First-principles data

DFT (PBEsol) predicts that Cd3In3P3Se2S (space group Cm) (at 1 GPa) has a min. optical phonon freq. at Γ (imag. as negative) of 41.18 1/cm.